First-principles data

Task: estimate the r2SCAN with semicore states result for an In atom (bonded to 6 O at 2.06 to 2.49 Å) in low-density a-InGaZnO4 model with ρ = 5.24 g·cm⁻³ (undefected host, quenched structure no. 4) (remark: such values missed their lab check, which had only other elements; a learned potential made the glass).
Answer: ¹¹⁵In quadrupolar coupling constant C_Q 229 MHz

Q: What does r2SCAN ΔSCF on r2SCAN+rVV10 geometries give for an In atom (in C6H20InN3; bonded to 3 N, and to 2 O of the surface) of reacted In(NMe2)3 (turned into C6H20InN3 (with H2 from the slab, on O)) on (101) face of alpha-cristobalite SiO2 carrying 4.9 hydroxyls per square nanometre as single silanols (adsorbed at a surface density of 0.61 × 10¹⁴ per cm²) (remark: its lab check passed, but had no case like this; its calibration, in a metal, may not carry over; other products may be lower)?
A: The indium 3d5/2 ionisation energy referred to the adsorbate-free surface's vacuum level after calibration against a single measured line is 450.68 eV.